DFT results

Formula	Space group	Functional	Mean electron effective mass [m_e]
Ga4Al3P3As4	Imm2, #44	DFT-r2SCAN	0.30
Cs2LiRhF6	Fm-3m, #225	SG4	2.53